DFT results

copper (Cu) in No. 225, O–O interstitial–interstitial complex, 108-atom host supercell, solutes separated by 4.30 Å, no host atom adjacent to both, 6 copper atoms around each oxygen; RPBE on rescaled r2SCAN geometries (remark: not checked against measurements); binding energy Eb (positive values indicate an attractive interaction): 0.028 eV
reaction AlH(EtCp)* → Al(EtCp)* + H* on Al/Co-terminated CoAl(110); RPBE//rev-vdW-DF2; energy barrier for the surface reaction from the adsorbed initial state: 0.03 eV
gas-phase reaction Sn(NEt2)4 + NH3 → Sn(NH2)(NEt2)3 + HNEt2; r2SCAN-D4//PBE0-D3(BJ) (remark: not checked against measurements); ΔrH(298 K): -8.1 kJ/mol
unsaturated As bond with As, Ga and In back-bonds, one each, near the interface of Al2O3 on As-terminated In0.5Ga0.5As(001), 1.3 Å from interface 2 on the In0.5Ga0.5As side, bottom As-terminated In0.5Ga0.5As(001) surface in contact with Al2O3; HSE (remark: one site in one model; one charge is only metastable; the defect moves or rebonds away from this site; this method failed its lab check on Si and SiC); E(+1/-1) − EV, with EV of In0.5Ga0.5As: -0.08 eV